Relaxed structures from a DFT study of an adatom of F on free-standing monolayer GeSe (puckered)

They can include metastable forms and reference structures, such as a clean host or a free molecule. Learned potentials proposed many of the starting structures, and made any amorphous part.

A slab (FGe50Se50, charge -1), relaxed in r2SCAN+rVV10:
101
Lattice="18.8253 0 0 0 23.1651 0 0 0 19" pbc="T T F"
Ge 7.532 4.537 7.431
Ge 3.748 4.565 7.431
Ge 11.316 4.563 7.432
Ge 15.073 4.551 7.417
Ge 18.815 4.553 7.416
Ge 3.762 9.237 7.433
Ge 7.531 9.241 7.432
Ge 11.299 9.236 7.431
Ge 15.067 9.247 7.436
Ge 18.82 9.247 7.436
Ge 15.15 23 7.436
Ge 18.742 23.003 7.434
Ge 3.767 13.896 7.496
Ge 7.529 13.876 7.493
Ge 11.292 13.894 7.493
Ge 3.703 23.045 7.523
Ge 11.363 23.042 7.524
Ge 7.532 23.109 7.519
Se 1.879 2.849 7.579
Se 5.633 2.829 7.591
Se 9.431 2.828 7.591
Se 13.185 2.847 7.582
Se 16.945 2.829 7.56
Se 1.874 7.517 7.552
Se 5.647 7.511 7.554
Se 9.415 7.509 7.553
Se 13.188 7.515 7.551
Se 16.944 7.517 7.555
Se 5.646 12.144 7.579
Se 9.413 12.144 7.578
Se 1.87 12.18 7.616
Se 13.19 12.178 7.613
Se 16.943 12.21 7.635
Ge 0.006 13.938 7.553
Ge 15.054 13.937 7.55
Ge 3.762 18.526 7.599
Ge 7.529 18.5 7.575
Ge 11.295 18.523 7.593
Se 16.947 21.333 7.588
Se 1.879 16.817 7.709
Se 5.648 16.78 7.702
Se 9.408 16.779 7.7
Se 13.179 16.815 7.702
Se 16.942 16.797 7.721
Ge 15.109 18.584 7.661
Ge 18.775 18.583 7.658
Se 1.849 21.3 7.699
Se 13.217 21.295 7.699
Se 5.648 21.382 7.678
Se 9.415 21.381 7.677
Se 15.076 0.525 9.912
Se 18.82 0.527 9.911
Se 3.76 5.196 9.876
Se 7.531 5.178 9.87
Se 11.303 5.195 9.876
Se 15.068 5.187 9.87
Se 18.821 5.187 9.87
Se 3.761 9.814 9.887
Se 7.531 9.816 9.884
Se 11.299 9.813 9.885
Se 15.065 9.824 9.893
Se 18.821 9.825 9.894
Se 11.278 14.409 9.947
Se 3.739 0.543 9.953
Se 11.327 0.539 9.955
Se 7.532 0.574 9.959
Ge 16.948 2.226 10.04
Ge 1.819 2.254 10.047
Ge 1.87 6.911 10.005
Ge 5.647 6.908 10.004
Ge 9.416 6.908 10.003
Ge 13.193 6.91 10.004
Ge 16.944 6.907 10.008
Ge 5.645 11.543 10.025
Ge 9.415 11.542 10.024
Se 3.781 14.41 9.951
Se 7.529 14.402 9.96
Se 0.01 14.473 10.017
Se 15.048 14.472 10.013
Se 7.529 19.091 10.024
Se 11.28 19.111 10.048
Ge 13.246 2.25 10.05
Ge 5.616 2.274 10.053
Ge 9.449 2.272 10.052
Ge 1.884 11.544 10.052
Ge 13.177 11.543 10.05
Ge 16.943 11.551 10.065
Ge 5.652 16.134 10.131
Ge 9.406 16.133 10.129
Ge 13.142 16.187 10.146
Se 0.101 18.929 10.137
Se 14.955 18.915 10.142
Se 3.777 19.115 10.053
Ge 5.655 20.83 10.14
Ge 9.407 20.828 10.139
Ge 1.915 16.19 10.153
Ge 16.942 16.196 10.153
Ge 1.829 20.813 10.172
Ge 13.232 20.806 10.171
F 16.933 21.408 11.21
Ge 16.94 19.677 11.584

A slab (FGe50Se50, charge -1), relaxed in HSE06:
101
Lattice="18.9911 0 0 0 23.0254 0 0 0 19" pbc="T T F"
Ge 3.779 4.547 7.017
Ge 7.597 4.535 7.012
Ge 11.414 4.547 7.016
Ge 15.204 4.53 7.001
Ge 18.981 4.53 7.002
Ge 3.791 9.194 7.025
Ge 7.597 9.196 7.025
Ge 11.403 9.193 7.024
Ge 15.199 9.201 7.028
Ge 18.986 9.201 7.029
Se 17.092 21.171 6.988
Ge 15.254 22.842 6.966
Ge 18.931 22.842 6.967
Se 1.895 2.823 7.144
Se 5.686 2.818 7.144
Se 9.507 2.818 7.144
Se 13.299 2.823 7.143
Se 17.092 2.802 7.123
Se 1.889 7.466 7.129
Se 5.693 7.465 7.128
Se 9.5 7.465 7.128
Se 13.304 7.466 7.128
Se 17.092 7.469 7.132
Se 5.689 12.059 7.14
Se 9.504 12.059 7.139
Ge 3.794 13.816 7.075
Ge 7.597 13.786 7.066
Ge 11.4 13.816 7.074
Ge 0 13.857 7.111
Ge 15.194 13.856 7.11
Ge 3.804 18.377 7.121
Ge 7.597 18.353 7.1
Ge 11.389 18.377 7.12
Ge 3.747 22.903 7.068
Ge 11.446 22.903 7.068
Ge 7.597 22.966 7.069
Se 1.883 12.097 7.171
Se 13.31 12.097 7.171
Se 17.092 12.119 7.189
Se 5.708 16.626 7.215
Se 9.486 16.626 7.215
Se 1.895 16.694 7.229
Se 13.298 16.694 7.227
Se 1.889 21.142 7.217
Se 13.305 21.142 7.215
Se 5.7 21.234 7.203
Se 9.493 21.234 7.202
Se 17.092 16.721 7.254
Ge 15.227 18.498 7.254
Ge 18.958 18.497 7.253
Se 15.209 0.477 9.448
Se 18.975 0.478 9.448
Se 3.78 0.52 9.504
Se 11.414 0.52 9.503
Se 7.597 0.551 9.511
Se 7.597 5.145 9.455
Se 15.2 5.142 9.453
Se 18.984 5.142 9.453
Se 3.792 5.152 9.463
Se 11.401 5.152 9.463
Se 3.789 9.754 9.477
Se 7.597 9.756 9.476
Se 11.405 9.754 9.476
Se 15.199 9.764 9.483
Se 18.986 9.764 9.484
Se 3.807 14.326 9.531
Se 7.597 14.293 9.531
Se 11.386 14.326 9.53
Ge 1.84 2.214 9.601
Ge 13.354 2.213 9.6
Ge 17.092 2.19 9.587
Ge 5.671 2.258 9.601
Ge 9.523 2.258 9.6
Ge 1.884 6.871 9.578
Ge 5.693 6.874 9.576
Ge 9.5 6.874 9.576
Ge 13.309 6.871 9.577
Ge 17.092 6.867 9.58
Ge 1.895 11.491 9.612
Ge 5.692 11.486 9.588
Ge 9.501 11.487 9.588
Ge 13.298 11.491 9.612
Ge 17.092 11.498 9.625
Se 0.006 14.388 9.567
Se 15.187 14.389 9.566
Se 3.834 18.935 9.579
Se 7.597 18.943 9.55
Se 11.36 18.935 9.578
Ge 5.707 16.037 9.66
Ge 9.486 16.037 9.659
Ge 1.918 16.106 9.673
Ge 13.276 16.107 9.672
Ge 17.092 16.135 9.692
Se 0.063 18.841 9.73
Se 15.131 18.842 9.731
Ge 1.893 20.631 9.696
Ge 13.3 20.632 9.695
Ge 5.706 20.676 9.661
Ge 9.487 20.676 9.661
Ge 17.093 20.506 10.319
F 17.093 19.972 12.034

A slab (FGe50Se50, charge -2, net moment 1 μB), relaxed in r2SCAN+rVV10:
101
Lattice="18.8253 0 0 0 23.1651 0 0 0 19" pbc="T T F"
Se 1.882 2.808 6.996
Ge 0.048 4.473 6.967
Ge 3.716 4.472 6.967
Ge 0.007 9.195 6.985
Ge 3.758 9.195 6.985
Ge 7.519 9.212 6.992
Ge 11.295 9.199 6.978
Ge 15.071 9.212 6.992
Ge 0.001 13.884 7.004
Ge 3.763 13.884 7.004
Ge 7.531 13.875 6.991
Ge 11.295 13.873 6.981
Ge 15.059 13.875 6.991
Ge 11.295 18.492 7.036
Ge 7.491 4.519 7.058
Ge 15.099 4.519 7.058
Ge 11.295 4.574 7.051
Se 1.882 7.47 7.14
Se 1.882 12.16 7.146
Se 5.641 12.158 7.145
Se 9.41 12.154 7.147
Se 13.179 12.154 7.147
Se 16.949 12.158 7.145
Ge 7.536 18.52 7.055
Ge 15.054 18.52 7.056
Ge 3.769 18.561 7.102
Ge 18.821 18.561 7.102
Ge 7.548 23.12 7.119
Ge 11.295 23.094 7.091
Ge 15.042 23.12 7.119
Se 5.641 2.775 7.247
Se 16.949 2.775 7.247
Se 9.419 2.852 7.241
Se 13.171 2.852 7.241
Se 5.646 7.494 7.163
Se 9.404 7.49 7.166
Se 13.186 7.49 7.165
Se 16.944 7.494 7.163
Se 1.882 16.835 7.214
Se 5.637 16.814 7.199
Se 9.408 16.777 7.175
Se 13.182 16.777 7.175
Se 16.953 16.814 7.2
Ge 0.027 0.077 7.262
Ge 3.738 0.077 7.261
Se 5.645 21.45 7.27
Se 9.424 21.379 7.263
Se 13.166 21.379 7.264
Se 1.882 21.475 7.297
Se 16.945 21.45 7.272
Se 0.015 5.142 9.45
Se 3.749 5.141 9.45
Se 0.005 9.825 9.438
Se 3.759 9.825 9.438
Se 7.527 9.834 9.446
Se 11.295 9.829 9.434
Se 15.063 9.834 9.446
Se 7.518 5.188 9.496
Se 11.295 5.217 9.498
Se 15.072 5.188 9.496
Se 7.525 14.45 9.458
Se 15.065 14.45 9.458
Se 0.002 14.463 9.467
Se 3.762 14.463 9.467
Se 11.295 14.452 9.452
Se 11.295 19.027 9.52
Se 7.541 19.056 9.523
Se 15.049 19.056 9.523
Se 7.565 0.546 9.58
Se 11.295 0.549 9.553
Se 15.025 0.547 9.58
Ge 1.882 6.851 9.607
Ge 5.597 6.874 9.625
Ge 9.393 6.919 9.633
Ge 13.197 6.919 9.633
Ge 16.992 6.874 9.625
Ge 1.882 11.544 9.6
Ge 5.64 11.545 9.602
Ge 9.413 11.548 9.611
Ge 13.176 11.548 9.611
Ge 16.95 11.545 9.603
Ge 5.653 16.176 9.646
Ge 9.413 16.167 9.638
Ge 13.177 16.167 9.638
Ge 16.937 16.175 9.647
Se 3.773 19.116 9.563
Se 18.817 19.116 9.563
Se 3.821 0.47 9.732
Se 18.77 0.471 9.733
Ge 5.649 2.244 9.729
Ge 16.942 2.244 9.73
Ge 9.427 2.274 9.709
Ge 13.163 2.274 9.709
Ge 1.882 16.184 9.652
Ge 5.678 20.819 9.712
Ge 9.428 20.755 9.716
Ge 13.162 20.755 9.716
Ge 16.912 20.819 9.714
Ge 1.882 20.85 9.729
Ge 1.884 2.137 10.315
F 1.885 1.586 12.033

A slab (FGe50Se50, charge +1), relaxed in HSE06:
101
Lattice="18.9911 0 0 0 23.0254 0 0 0 19" pbc="T T F"
Ge 0.005 13.715 7.647
Ge 15.188 13.715 7.647
Ge 0.023 18.314 7.649
Ge 15.171 18.315 7.649
Ge 7.596 4.541 7.733
Ge 0.012 4.583 7.727
Ge 3.815 4.555 7.716
Ge 11.377 4.556 7.715
Ge 15.181 4.584 7.726
Ge 0.004 9.129 7.672
Ge 3.811 9.134 7.672
Ge 7.596 9.136 7.669
Ge 11.382 9.134 7.671
Ge 15.189 9.129 7.671
Ge 3.805 13.75 7.666
Ge 11.388 13.75 7.666
Ge 7.596 13.783 7.673
Ge 3.793 18.438 7.726
Ge 7.596 18.448 7.737
Ge 11.4 18.438 7.727
Ge 7.596 23.014 7.744
Ge 3.834 0.022 7.759
Ge 11.358 0.022 7.758
Ge 0.066 0.112 7.811
Ge 15.126 0.111 7.81
Se 1.902 2.827 7.85
Se 13.29 2.827 7.848
Se 1.91 7.408 7.81
Se 5.706 7.401 7.807
Se 9.487 7.402 7.807
Se 13.282 7.408 7.81
Se 17.092 7.399 7.811
Se 1.914 12.008 7.784
Se 5.709 12.045 7.807
Se 9.484 12.045 7.807
Se 13.278 12.008 7.784
Se 17.092 11.997 7.776
Se 17.092 16.618 7.789
Se 1.907 16.651 7.825
Se 5.682 16.719 7.842
Se 9.511 16.719 7.843
Se 13.285 16.651 7.825
Se 5.698 2.807 7.863
Se 9.494 2.807 7.863
Se 17.092 2.861 7.855
Se 1.889 21.338 7.85
Se 5.698 21.279 7.855
Se 9.495 21.279 7.855
Se 13.303 21.338 7.85
Se 17.092 21.377 7.909
Ge 17.093 20.218 9.96
Se 0.005 9.712 10.128
Se 3.811 9.721 10.13
Se 7.596 9.72 10.128
Se 11.382 9.721 10.13
Se 15.187 9.712 10.128
Se 0.001 14.286 10.115
Se 3.804 14.331 10.133
Se 11.389 14.331 10.132
Se 15.192 14.285 10.116
Se 7.597 14.383 10.133
Se 3.795 0.536 10.226
Se 7.596 0.528 10.211
Se 11.397 0.537 10.225
Se 0.019 0.622 10.239
Se 15.172 0.622 10.238
Se 0.009 5.141 10.183
Se 3.806 5.133 10.169
Se 7.596 5.125 10.185
Se 11.386 5.134 10.168
Se 15.183 5.142 10.182
Ge 1.906 11.44 10.248
Ge 13.287 11.44 10.248
Ge 17.092 11.434 10.244
Se 0.051 18.904 10.183
Se 15.143 18.905 10.184
Se 3.767 19.024 10.187
Se 7.597 18.983 10.2
Se 11.427 19.025 10.188
Ge 1.927 2.329 10.325
Ge 5.707 2.269 10.328
Ge 9.486 2.269 10.328
Ge 13.265 2.329 10.323
Ge 17.091 2.359 10.32
Ge 1.914 6.873 10.278
Ge 5.704 6.865 10.275
Ge 9.489 6.865 10.275
Ge 13.279 6.873 10.277
Ge 17.092 6.873 10.28
Ge 5.705 11.449 10.265
Ge 9.488 11.449 10.265
Ge 1.897 16.006 10.277
Ge 13.296 16.006 10.277
Ge 17.092 15.99 10.257
Ge 5.69 16.092 10.288
Ge 9.503 16.092 10.289
Ge 5.71 20.731 10.315
Ge 9.483 20.731 10.315
Ge 1.948 20.814 10.296
Ge 13.247 20.814 10.297
F 17.095 21.244 11.353

A slab (FGe50Se50, net moment 1 μB), relaxed in HSE06:
101
Lattice="18.9911 0 0 0 23.0254 0 0 0 19" pbc="T T F"
Ge 3.793 9.155 6.913
Ge 7.597 9.151 6.901
Ge 11.4 9.155 6.913
Ge 15.197 9.168 6.931
Ge 18.987 9.168 6.931
Ge 3.767 4.48 6.985
Ge 7.597 4.48 6.975
Ge 11.426 4.481 6.986
Ge 15.212 4.454 6.985
Ge 18.973 4.454 6.985
Se 1.891 7.428 7.036
Se 5.693 7.419 7.028
Se 9.5 7.419 7.028
Se 13.302 7.428 7.036
Se 17.092 7.434 7.043
Se 5.686 12.099 7.031
Se 9.507 12.099 7.03
Ge 3.781 13.843 7.016
Ge 7.597 13.832 7.001
Ge 11.413 13.842 7.016
Se 17.092 21.177 6.995
Se 5.682 2.76 7.136
Se 9.511 2.76 7.136
Se 1.878 12.108 7.085
Se 13.315 12.108 7.084
Se 17.092 12.119 7.115
Ge 15.2 13.862 7.068
Ge 18.984 13.862 7.068
Ge 7.597 18.395 7.136
Ge 15.244 22.843 7.118
Ge 18.94 22.843 7.119
Ge 3.755 22.906 7.149
Ge 11.438 22.905 7.149
Ge 7.597 22.965 7.138
Se 1.883 2.744 7.165
Se 13.31 2.744 7.165
Se 17.092 2.713 7.179
Se 5.687 16.67 7.197
Se 9.507 16.671 7.197
Ge 3.789 18.434 7.196
Ge 11.405 18.435 7.197
Se 1.856 16.764 7.258
Se 13.337 16.765 7.258
Se 17.092 16.783 7.317
Se 1.869 21.138 7.278
Se 13.324 21.138 7.278
Se 5.696 21.228 7.267
Se 9.497 21.228 7.267
Ge 15.239 18.558 7.417
Ge 18.946 18.558 7.417
Se 3.791 5.14 9.42
Se 7.597 5.127 9.412
Se 11.402 5.14 9.42
Se 15.198 5.144 9.417
Se 18.986 5.144 9.417
Se 0.001 9.739 9.392
Se 3.801 9.745 9.367
Se 11.392 9.745 9.367
Se 15.192 9.739 9.392
Se 7.597 9.753 9.351
Ge 1.889 6.874 9.495
Ge 5.695 6.866 9.488
Ge 9.498 6.866 9.488
Ge 13.304 6.874 9.495
Ge 17.092 6.876 9.501
Ge 1.9 11.474 9.521
Ge 5.696 11.487 9.473
Ge 9.497 11.486 9.472
Ge 13.294 11.473 9.521
Ge 17.092 11.469 9.547
Se 3.8 14.321 9.485
Se 7.597 14.301 9.479
Se 11.393 14.32 9.485
Se 0.003 14.359 9.543
Se 15.19 14.359 9.542
Se 15.21 0.449 9.584
Se 18.974 0.449 9.584
Se 3.784 0.517 9.585
Se 11.409 0.517 9.585
Se 7.597 0.559 9.579
Ge 1.849 2.213 9.646
Ge 13.344 2.213 9.646
Ge 5.674 2.271 9.613
Ge 9.519 2.271 9.613
Ge 5.699 16.038 9.636
Ge 9.494 16.037 9.636
Se 7.597 18.922 9.604
Ge 17.092 2.181 9.667
Ge 1.907 16.084 9.691
Ge 13.286 16.083 9.691
Ge 17.092 16.094 9.741
Se 3.832 18.931 9.666
Se 11.361 18.931 9.667
Ge 5.716 20.666 9.734
Ge 9.477 20.666 9.734
Ge 1.907 20.645 9.786
Ge 13.286 20.646 9.786
Se 0.066 18.864 9.885
Se 15.127 18.864 9.886
Ge 17.092 20.578 10.363
F 17.091 20.178 12.099

A slab (FGe50Se50, net moment 1 μB), relaxed in HSE06:
101
Lattice="18.9911 0 0 0 23.0254 0 0 0 19" pbc="T T F"
Ge 0.085 0.155 7.809
Ge 15.11 0.152 7.81
Ge 0.011 4.637 7.814
Ge 3.828 4.636 7.826
Ge 7.598 4.584 7.817
Ge 11.366 4.636 7.826
Ge 15.182 4.636 7.814
Ge 0.002 9.199 7.831
Ge 3.805 9.196 7.822
Ge 7.597 9.21 7.828
Ge 11.389 9.197 7.823
Ge 15.192 9.2 7.831
Ge 3.812 13.766 7.822
Ge 7.596 13.763 7.799
Ge 11.381 13.766 7.823
Ge 3.806 18.395 7.819
Ge 7.597 18.409 7.82
Ge 11.387 18.394 7.821
Se 17.094 21.597 7.774
Ge 3.771 22.99 7.821
Ge 7.598 23.012 7.802
Ge 11.426 22.987 7.823
Se 1.923 2.925 7.924
Se 5.695 2.865 7.938
Se 9.5 2.865 7.938
Se 13.271 2.924 7.925
Se 17.092 2.904 7.909
Se 1.901 7.47 7.933
Se 5.705 7.474 7.93
Se 9.49 7.475 7.93
Se 13.292 7.47 7.933
Se 17.092 7.471 7.941
Se 5.704 12.031 7.925
Se 9.489 12.031 7.925
Se 1.903 12.051 7.945
Se 13.29 12.052 7.945
Ge 0.006 13.787 7.857
Ge 15.188 13.788 7.858
Se 1.928 16.605 7.924
Se 13.265 16.605 7.925
Se 5.701 16.672 7.94
Se 9.492 16.672 7.941
Ge 0.04 18.303 7.908
Ge 15.153 18.304 7.915
Se 5.693 21.278 7.92
Se 9.501 21.277 7.921
Se 17.092 12.065 7.957
Se 17.092 16.594 8.012
Se 1.854 21.282 7.976
Se 13.341 21.278 7.981
Ge 17.09 20.099 9.86
Se 7.597 0.546 10.258
Se 3.787 0.566 10.267
Se 11.407 0.566 10.268
Se 0.018 0.659 10.257
Se 15.177 0.658 10.257
Se 0.005 5.175 10.277
Se 3.814 5.19 10.284
Se 7.597 5.169 10.271
Se 11.38 5.19 10.284
Se 15.188 5.175 10.278
Se 0.003 9.76 10.29
Se 3.804 9.752 10.283
Se 7.597 9.758 10.289
Se 11.389 9.753 10.284
Se 15.191 9.76 10.29
Se 0.024 14.327 10.323
Se 3.831 14.323 10.279
Se 7.596 14.345 10.256
Se 11.362 14.322 10.281
Se 15.17 14.328 10.324
Se 3.82 18.983 10.271
Se 7.596 18.986 10.271
Se 11.372 18.98 10.273
Ge 5.696 2.278 10.388
Ge 9.498 2.277 10.388
Ge 1.916 2.351 10.387
Ge 13.279 2.35 10.387
Ge 17.093 2.371 10.374
Ge 1.907 6.908 10.392
Ge 5.714 6.912 10.39
Ge 9.48 6.912 10.39
Ge 13.286 6.908 10.393
Ge 17.092 6.901 10.398
Ge 1.909 11.483 10.403
Ge 5.699 11.486 10.39
Ge 9.494 11.487 10.39
Ge 13.284 11.483 10.403
Ge 17.092 11.485 10.411
Ge 1.928 16.062 10.387
Ge 5.707 16.072 10.393
Ge 9.486 16.071 10.394
Ge 13.265 16.062 10.388
Se 0.174 18.774 10.414
Se 15.017 18.768 10.422
Ge 1.927 20.7 10.431
Ge 5.708 20.723 10.375
Ge 9.484 20.722 10.377
Ge 13.265 20.695 10.436
Ge 17.093 16.026 10.464
F 17.09 21.2 11.226

A slab (FGe50Se50, charge -1), relaxed in HSE06:
101
Lattice="18.9911 0 0 0 23.0254 0 0 0 19" pbc="T T F"
Ge 15.204 4.547 6.997
Ge 18.98 4.547 6.997
Ge 3.778 4.564 7.012
Ge 7.596 4.552 7.008
Ge 11.415 4.564 7.012
Ge 3.79 9.211 7.013
Ge 7.596 9.214 7.014
Ge 11.403 9.21 7.013
Ge 15.199 9.217 7.016
Ge 18.985 9.217 7.016
Se 17.092 21.188 6.981
Ge 15.253 22.86 6.966
Ge 18.931 22.86 6.966
Se 1.894 2.84 7.142
Se 5.686 2.835 7.143
Se 9.507 2.835 7.143
Se 13.298 2.84 7.142
Se 17.092 2.819 7.123
Se 1.888 7.482 7.119
Se 5.693 7.483 7.119
Se 9.5 7.483 7.118
Se 13.304 7.482 7.119
Se 17.092 7.485 7.122
Se 5.688 12.078 7.126
Se 9.504 12.078 7.126
Ge 3.793 13.836 7.064
Ge 7.596 13.805 7.055
Ge 11.4 13.836 7.064
Ge -0.001 13.877 7.1
Ge 15.194 13.877 7.1
Ge 3.805 18.397 7.117
Ge 7.596 18.373 7.097
Ge 11.388 18.397 7.117
Ge 3.747 22.923 7.07
Ge 11.445 22.923 7.07
Ge 7.596 22.987 7.071
Se 1.882 12.117 7.158
Se 13.311 12.117 7.158
Se 17.092 12.14 7.177
Se 5.708 16.646 7.209
Se 9.485 16.646 7.209
Se 1.895 16.716 7.221
Se 13.298 16.716 7.221
Se 17.092 16.745 7.248
Se 1.889 21.161 7.217
Se 13.303 21.161 7.217
Se 5.7 21.255 7.204
Se 9.493 21.255 7.204
Ge 15.227 18.522 7.254
Ge 18.957 18.522 7.254
Se 15.21 0.496 9.448
Se 18.974 0.496 9.448
Se 15.2 5.162 9.447
Se 18.984 5.162 9.447
Se 3.779 0.541 9.505
Se 11.413 0.541 9.505
Se 7.596 0.571 9.513
Se 3.791 5.173 9.457
Se 7.596 5.166 9.45
Se 11.401 5.173 9.457
Se 3.788 9.774 9.465
Se 7.596 9.776 9.465
Se 11.405 9.774 9.464
Se 15.199 9.783 9.471
Se 18.985 9.783 9.47
Se 3.807 14.343 9.521
Se 7.596 14.307 9.521
Se 11.386 14.343 9.521
Se 7.596 18.961 9.548
Ge 1.838 2.233 9.6
Ge 13.354 2.233 9.6
Ge 17.092 2.208 9.588
Ge 5.671 2.278 9.6
Ge 9.522 2.278 9.6
Ge 1.883 6.892 9.569
Ge 5.693 6.896 9.568
Ge 9.5 6.896 9.568
Ge 13.309 6.892 9.569
Ge 17.092 6.888 9.572
Ge 1.894 11.511 9.599
Ge 5.691 11.506 9.575
Ge 9.501 11.506 9.574
Ge 13.298 11.511 9.599
Ge 17.092 11.517 9.612
Se 0.006 14.407 9.557
Se 15.187 14.407 9.557
Se 3.834 18.951 9.577
Se 11.358 18.951 9.577
Ge 1.917 16.125 9.663
Ge 5.708 16.052 9.652
Ge 9.485 16.052 9.652
Ge 13.275 16.125 9.663
Ge 17.092 16.155 9.684
Se 0.063 18.86 9.731
Se 15.13 18.86 9.732
Ge 1.895 20.649 9.697
Ge 13.298 20.649 9.697
Ge 5.706 20.693 9.661
Ge 9.486 20.693 9.661
Ge 17.092 20.528 10.319
F 17.092 20 12.034

A slab (FGe50Se50, charge +1), relaxed in rev-vdW-DF2:
101
Lattice="19.7983 0 0 0 21.4263 0 0 0 19" pbc="T T F"
Se 1.979 2.581 7.643
Se 5.935 2.56 7.646
Se 9.904 2.561 7.646
Se 13.859 2.582 7.643
Se 5.952 6.842 7.613
Se 9.886 6.842 7.613
Se 1.991 6.858 7.617
Se 13.847 6.858 7.617
Se 17.818 6.852 7.618
Se 2.004 11.129 7.613
Se 13.835 11.129 7.613
Se 17.818 11.128 7.614
Se 5.954 11.16 7.632
Se 9.884 11.16 7.632
Se 17.818 15.406 7.64
Ge 3.981 0.081 7.719
Ge 7.92 0.063 7.704
Ge 11.858 0.081 7.719
Se 17.818 2.611 7.654
Ge 3.971 4.338 7.682
Ge 7.919 4.32 7.696
Ge 11.867 4.339 7.682
Ge 0.002 4.357 7.691
Ge 15.836 4.358 7.691
Ge 0.006 8.608 7.662
Ge 3.969 8.602 7.661
Ge 7.919 8.601 7.657
Ge 11.869 8.602 7.661
Ge 15.833 8.608 7.662
Ge 0.01 12.866 7.66
Ge 3.981 12.892 7.673
Ge 7.919 12.927 7.683
Ge 11.857 12.891 7.673
Ge 15.829 12.867 7.66
Se 1.988 15.431 7.659
Se 13.85 15.43 7.658
Se 5.926 15.473 7.667
Se 9.912 15.473 7.667
Ge 0.042 17.129 7.666
Ge 15.796 17.129 7.665
Ge 3.975 17.236 7.719
Ge 7.919 17.23 7.719
Ge 11.864 17.235 7.718
Se 5.941 19.729 7.654
Se 9.898 19.728 7.657
Se 1.972 19.756 7.669
Se 13.867 19.756 7.67
Ge 0.07 0.156 7.753
Ge 15.768 0.156 7.753
Se 17.818 19.817 7.844
Ge 17.818 18.756 9.988
Ge 1.993 6.49 10.144
Ge 5.946 6.476 10.14
Ge 9.892 6.476 10.14
Ge 13.846 6.49 10.144
Ge 17.819 6.492 10.143
Ge 1.992 10.739 10.135
Ge 13.847 10.739 10.135
Ge 17.818 10.732 10.137
Se 3.95 0.43 10.246
Se 7.919 0.447 10.228
Se 11.888 0.431 10.246
Se 0.038 0.525 10.231
Se 15.8 0.528 10.23
Ge 5.946 2.202 10.168
Ge 9.891 2.203 10.168
Ge 1.98 2.254 10.181
Ge 13.858 2.256 10.181
Ge 17.819 2.255 10.175
Se 0.007 4.737 10.211
Se 3.972 4.734 10.194
Se 7.919 4.704 10.214
Se 11.866 4.735 10.194
Se 15.831 4.738 10.211
Se 0.009 8.989 10.183
Se 3.979 8.992 10.184
Se 7.919 8.991 10.178
Se 11.859 8.992 10.184
Se 15.83 8.989 10.183
Ge 5.949 10.742 10.152
Ge 9.889 10.743 10.151
Se 0.015 13.235 10.189
Se 15.824 13.235 10.189
Se 3.975 13.273 10.204
Se 7.919 13.317 10.207
Se 11.863 13.272 10.204
Ge 2.004 14.968 10.169
Ge 13.834 14.967 10.169
Ge 17.819 14.958 10.164
Ge 5.951 15.068 10.181
Ge 9.887 15.068 10.181
Se 3.943 17.639 10.237
Se 7.919 17.59 10.239
Se 11.896 17.638 10.236
Ge 5.951 19.368 10.18
Ge 9.889 19.366 10.182
Ge 2.059 19.472 10.181
Ge 13.779 19.471 10.182
Se 0.048 17.493 10.263
Se 15.79 17.492 10.263
F 17.817 19.827 11.387

A slab (FGe50Se50, net moment 1 μB), relaxed in rev-vdW-DF2:
101
Lattice="19.7983 0 0 0 21.4263 0 0 0 19" pbc="T T F"
Se 17.818 19.652 6.967
Se 17.818 2.542 7.183
Se 1.978 2.564 7.196
Se 5.933 2.56 7.199
Se 9.905 2.56 7.2
Se 13.861 2.564 7.197
Se 1.977 6.875 7.232
Se 5.941 6.875 7.239
Se 9.898 6.875 7.239
Se 13.861 6.875 7.233
Se 17.818 6.877 7.232
Se 1.97 19.648 7.24
Se 13.868 19.648 7.24
Se 5.935 19.699 7.246
Se 9.903 19.698 7.246
Ge 15.925 21.354 7.192
Ge 19.711 21.354 7.191
Ge 3.927 0.004 7.283
Ge 7.919 0.032 7.287
Ge 11.912 0.004 7.283
Ge 3.939 4.321 7.27
Ge 7.919 4.316 7.269
Ge 11.899 4.321 7.27
Ge 15.845 4.304 7.259
Ge 19.792 4.304 7.259
Ge 3.961 8.636 7.333
Ge 7.919 8.645 7.339
Ge 11.878 8.636 7.333
Ge 15.841 8.638 7.336
Ge 19.796 8.638 7.336
Se 1.97 11.166 7.299
Se 5.931 11.163 7.286
Se 9.907 11.163 7.286
Se 13.868 11.166 7.3
Se 17.818 11.171 7.304
Se 1.958 15.446 7.311
Se 5.941 15.409 7.298
Se 9.897 15.409 7.298
Se 13.881 15.447 7.311
Se 17.818 15.459 7.344
Ge 0.001 12.943 7.402
Ge 3.943 12.944 7.392
Ge 7.919 12.922 7.388
Ge 11.896 12.944 7.393
Ge 15.838 12.943 7.402
Ge 3.933 17.174 7.36
Ge 7.919 17.169 7.35
Ge 11.906 17.174 7.36
Ge 15.911 17.288 7.448
Ge 19.725 17.288 7.447
Se 15.871 0.369 9.748
Se 19.766 0.369 9.748
Ge 1.929 2.145 9.709
Ge 13.909 2.145 9.71
Ge 17.818 2.131 9.705
Ge 5.923 2.189 9.713
Ge 9.915 2.189 9.713
Ge 1.97 6.461 9.745
Ge 5.934 6.461 9.749
Ge 9.904 6.461 9.749
Ge 13.868 6.461 9.745
Ge 17.818 6.456 9.743
Se 3.942 0.424 9.8
Se 7.919 0.44 9.807
Se 11.896 0.424 9.801
Se 3.953 4.701 9.795
Se 7.919 4.697 9.793
Se 11.886 4.701 9.795
Se 15.842 4.698 9.785
Se 19.795 4.698 9.785
Ge 1.979 10.757 9.817
Ge 5.935 10.765 9.805
Ge 9.903 10.765 9.805
Ge 13.859 10.757 9.817
Ge 17.818 10.761 9.819
Ge 5.934 15.038 9.823
Ge 9.904 15.038 9.823
Ge 1.964 15.078 9.833
Ge 13.875 15.079 9.834
Ge 1.965 19.319 9.778
Ge 5.936 19.335 9.767
Ge 9.902 19.335 9.768
Ge 13.873 19.319 9.778
Se 3.955 8.993 9.853
Se 7.919 9.001 9.856
Se 11.884 8.993 9.853
Se 15.841 8.995 9.858
Se 19.796 8.995 9.858
Se -0.002 13.299 9.917
Se 3.957 13.289 9.904
Se 7.919 13.273 9.905
Se 11.882 13.289 9.904
Se 15.84 13.299 9.917
Ge 17.818 15.071 9.864
Se 3.971 17.569 9.878
Se 7.919 17.579 9.863
Se 11.868 17.57 9.879
Se 0.026 17.552 9.967
Se 15.813 17.553 9.968
Ge 17.819 19.355 10.223
F 17.819 19.293 12.033
